OFR2 run on InFeTa2O8 (Cm) finished: net spin moment = 0.4 μ_B/atom
DFT-r2SCAN run on Fe6PtPdNi2(110) surface (P4mm), 5.6 Å thick film finished: net spin moment = 2.1 μ_B/atom
DFT-PBEsol run on DyAl3(111) surface (Pm-3m), 4.9 Å thick film finished: net spin moment = 1.2 μ_B/atom
HISS run on Ni8Al (I4/mmm), (001) surface, 5.2 Å film (remark: doubtful: the cells may be in different spin or electronic states, so their differences needn't come from the stated change) finished: net spin moment = 0.8 μ_B/atom
DFT-r2SCAN run on Ru2Co3Ni9Zn2 (Fmm2) finished: net spin moment = 0.8 μ_B/atom
TM run on EuAgCuGe2 (F222) finished: net spin moment = 1.3 μ_B/atom
DFT-r2SCAN run on Pd8Cu, (110) film, about 12 Å thick ({100} on the underlying cubic axes), with Ni for the outermost Pd finished: net spin moment = 0.5 μ_B/atom
r2SCAN+rVV10 run on K2CuVS4(100) surface (Fddd), 5.3 Å thick film finished: net spin moment = 0.1 μ_B/atom
DFT-r2SCAN run on CoCuAl5(11-20) surface (R3m), 5.6 Å thick film finished: net spin moment = 0.2 μ_B/atom
HSE06+D3(BJ) run on VSnSSe3 (Pm), sheet, 1 layer finished: net spin moment = 0.2 μ_B/atom
DFT-r2SCAN run on ScHfRhCo(110) surface (F-43m), 11.2 Å thick film finished: net spin moment = 0.1 μ_B/atom
DFT-PBEsol run on FePd2Cu (P4/mmm) finished: net spin moment = 0.9 μ_B/atom
r2SCAN+rVV10 run on SrMnSi (P4/nmm) finished: net spin moment = 0.8 μ_B/atom
DFT-r2SCAN run on ScMnCo2C (P4/mmm) finished: net spin moment = 0.7 μ_B/atom
DFT (LDA) run on Ta2NiS4 (P-3m1) finished: net spin moment = 0.0 μ_B/atom
DFT-r2SCAN run on Ag2CrGaF8(010) surface (Cmmm), 3.8 Å thick film finished: net spin moment = 0.2 μ_B/atom
optPBE-vdW run on TiTa2Te4 (C2/m), (110) surface, 3.5 Å film finished: net spin moment = 0.3 μ_B/atom
DFT-HSE06 run on CuMoO4-III(001) surface (P-1), 5.8 Å thick film (remark: not the ground state; doubtful: two programs disagree under PBEsol) finished: net spin moment = 0.2 μ_B/atom
DFT-r2SCAN run on Li2EuGeS4(100) surface (I-42m), 16.2 Å thick film finished: net spin moment = 0.9 μ_B/atom
vdW-DF2 run on Ti2VSi2(100) surface (P4/mbm), 12.9 Å thick film finished: net spin moment = 0.1 μ_B/atom
HSE06+D3 run on VSe2 (P-6m2) finished: net spin moment = 0.3 μ_B/atom
DFT-r2SCAN run on RuCo2Ag(11-20) surface (P3m1), 7.9 Å thick film finished: net spin moment = 1.2 μ_B/atom
DFT (LDA) run on CrAl (Pnma) finished: net spin moment = 0.0 μ_B/atom
DFT (LDA) run on MnCu2In (Fm-3m), (110) surface, 8.6 Å film finished: net spin moment = 1.0 μ_B/atom
DFT-PBEsol run on Np2Rh2In (P4/mbm), (100) surface, 11.2 Å film finished: net spin moment = 1.4 μ_B/atom
DFT-r2SCAN run on ErTiSi(001) surface (P4/nmm), 7.5 Å thick film (remark: doubtful: the cell isn't fully relaxed) finished: net spin moment = 1.1 μ_B/atom
HISS run on HfTi2VO8, (001) film, about 10 Å thick (on the ordered crystal's own axes) finished: net spin moment = 0.1 μ_B/atom
HSEsol run on Ru2Co3Ni(11-20) surface (P3m1), 5.2 Å thick film (remark: doubtful: the cells may be in different spin or electronic states, so their differences needn't come from the stated change) finished: net spin moment = 1.5 μ_B/atom
PBEsol+D3(BJ) run on LaUAs2(110) surface (P4/mmm), 5.9 Å thick film finished: net spin moment = 0.7 μ_B/atom
DFT-PBEsol run on Cu2ZrF8 (I422) finished: net spin moment = 0.2 μ_B/atom
DFT-r2SCAN run on RhCo(110) surface (P4/mmm), 9.2 Å thick film finished: net spin moment = 1.6 μ_B/atom
DFT-r2SCAN run on Ni4Ag5 (I4/mmm) finished: net spin moment = 0.3 μ_B/atom